Compound  Symmetry  System  Method  Remark  Result
Ni₄La₂Sb₂CN  C2/m, #12  -  DFT (r2SCAN)  -  average DOS within approximately ±0.2 eV of the Fermi level 0.676 states/eV per atom
CuNiCo₂  P2₁/m, #11  -3% uniaxial strain along [100]  DFT (r2SCAN)  -  average DOS within approximately ±0.2 eV of the Fermi level 0.870 states/eV per atom; spin polarisation in the vicinity of the Fermi level -65.75 %; largest local magnetic moment (spin contribution) 1.931 μ_B; E(ε) − E(0) 7.361 meV atom⁻¹; uniaxial stress (tension positive) -6.638 GPa
Zr4Ir2Co  R-3m  +2% biaxial strain in the (0001) plane, other dimensions held  DFT (PBEsol)  -  average DOS within approximately ±0.2 eV of the Fermi level 0.713 states/eV per atom; spin polarisation in the vicinity of the Fermi level 22.07 %; largest local magnetic moment (spin contribution) 0.996 μ_B; E(ε) − E(0) 15.41 meV atom⁻¹; half-trace of the in-plane stress tensor (compression negative) 6.446 GPa
Bi₃SnGaZn  Imm2, #44  +2.25% shear strain between [001] and [100]  DFT (r2SCAN)  -  average DOS within approximately ±0.2 eV of the Fermi level 0.108 states/eV per atom; E(ε) − E(0) 1.331 meV atom⁻¹; τ 0.563 GPa
IrRuHf₂  Fm-3m, #225  -  TASK  -  average DOS within approximately ±0.2 eV of the Fermi level 0.820 states/eV per atom; Fermi velocity averaged over the Fermi surface 4.348 10⁵ m/s
NbPt2  Fd-3m  -  DFT (LDA)  -  average DOS within approximately ±0.2 eV of the Fermi level 1.131 states/eV per atom
Pt₃Pd₃Zn₂  Pmmm, #47  -  DFT (PBEsol)  -  average DOS within approximately ±0.2 eV of the Fermi level 1.038 states/eV per atom
Pb₂Au₅Ca  Immm, #71  -  DFT (r2SCAN)  -  average DOS within approximately ±0.2 eV of the Fermi level 0.302 states/eV per atom
Ba2CaNbS6  C2/m  -  DFT (PBEsol)  -  average DOS within approximately ±0.2 eV of the Fermi level 0.552 states/eV per atom
HfCoSi  R-3m  -  optB86b-vdW  -  average DOS within approximately ±0.2 eV of the Fermi level 0.387 states/eV per atom
MoZr₂Ge₂  P4/mbm, #127  -  DFT (r2SCAN)  -  average DOS within approximately ±0.2 eV of the Fermi level 0.307 states/eV per atom
YMg₄Sr₃  P4/mmm, #123  -  PBEsol+SOC  -  average DOS within approximately ±0.2 eV of the Fermi level 0.931 states/eV per atom
InB4P4Sb  R3m  -  LAK  -  average DOS within approximately ±0.2 eV of the Fermi level 0.146 states/eV per atom
CaAuBi  P63mc  -  DFT (LDA)  -  average DOS within approximately ±0.2 eV of the Fermi level 0.194 states/eV per atom
Ni3Si  Pm-3m  -  hybrid DFT (HSE06)  -  average DOS within approximately ±0.2 eV of the Fermi level 0.329 states/eV per atom; Fermi velocity averaged over the Fermi surface 1.933 10⁵ m/s
AlCdPdHf  F-43m, #216  -  DFT (r2SCAN)  -  average DOS within approximately ±0.2 eV of the Fermi level 0.337 states/eV per atom; Fermi velocity averaged over the Fermi surface 7.000 10⁵ m/s; shear modulus (VRH average) 22.59 GPa; VRH-averaged elastic modulus E 64.17 GPa; elastic stiffness coefficient c11 142.3 GPa; elastic stiffness coefficient c12 130.1 GPa
Pt₂NiCo  P-6m2, #187  -  DFT (PBEsol)  doubtful: two programs disagree under PBEsol  average DOS within approximately ±0.2 eV of the Fermi level 1.262 states/eV per atom
Hf5Mo2  I4/mmm  -  HISS  -  average DOS within approximately ±0.2 eV of the Fermi level 0.874 states/eV per atom
B2 AlPd  -  +0.8% biaxial strain in the (001) plane  DFT (r2SCAN)  -  average DOS within approximately ±0.2 eV of the Fermi level 0.300 states/eV per atom; Fermi velocity averaged over the Fermi surface 10.99 10⁵ m/s
MoRu2RhAl2  P4mm  -  DFT (r2SCAN)  -  average DOS within approximately ±0.2 eV of the Fermi level 0.533 states/eV per atom
Sc6ZnSe2  P-62m  -  DFT (r2SCAN)  -  average DOS within approximately ±0.2 eV of the Fermi level 1.172 states/eV per atom
Mo₅Mn₄V  P4/mmm, #123  -  PBEsol+SOC  -  average DOS within approximately ±0.2 eV of the Fermi level 1.278 states/eV per atom
VS₂  R3m, #160  at 0.5 GPa  rev-vdW-DF2  -  average DOS within approximately ±0.2 eV of the Fermi level 0.670 states/eV per atom; Fermi velocity averaged over the Fermi surface 1.987 10⁵ m/s; spin polarisation in the vicinity of the Fermi level -35.02 %; largest local magnetic moment (spin contribution) 0.616 μ_B
CeSn  P63/mmc  -  HSE03  -  average DOS within approximately ±0.2 eV of the Fermi level 0.724 states/eV per atom; Fermi velocity averaged over the Fermi surface 2.159 10⁵ m/s
Pb2Si2CGe3  Cmm2  -  MS-B86bl  -  average DOS within approximately ±0.2 eV of the Fermi level 0.346 states/eV per atom
InZrN2  P4/mmm  -  rMS-RPBEl  -  average DOS within approximately ±0.2 eV of the Fermi level 0.280 states/eV per atom; Fermi velocity averaged over the Fermi surface 8.037 10⁵ m/s
Cu₂NiTaTi  P4/nmm, #129  -2.4% biaxial strain in the (110) plane  DFT (r2SCAN)  -  average DOS within approximately ±0.2 eV of the Fermi level 0.517 states/eV per atom; E(ε) − E(0) 18.52 meV atom⁻¹; half-trace of the in-plane stress tensor (compression negative) -8.712 GPa
NiCu  Pmma, #51  on the lattice of CuPt  hybrid DFT (HSE06)  -  average DOS within approximately ±0.2 eV of the Fermi level 0.276 states/eV per atom; spin polarisation in the vicinity of the Fermi level -13.42 %; largest local magnetic moment (spin contribution) 1.001 μ_B
Sn₂TiSc₃N₂  P3m1, #156  +1.6% biaxial strain in the (0001) plane  mBEEF  -  average DOS within approximately ±0.2 eV of the Fermi level 0.409 states/eV per atom
Al₅N₂PAs₂  R3m, #160  -  DFT (r2SCAN)  -  average DOS within approximately ±0.2 eV of the Fermi level 0.036 states/eV per atom
Fe₂WCSn  P4/mmm, #123  -  HISS  -  average DOS within approximately ±0.2 eV of the Fermi level 0.197 states/eV per atom; spin polarisation in the vicinity of the Fermi level -69.14 %; largest local magnetic moment (spin contribution) 2.549 μ_B
Nb₂W₃Ta₂  R-3m, #166  -  optB88-vdW  -  average DOS within approximately ±0.2 eV of the Fermi level 0.825 states/eV per atom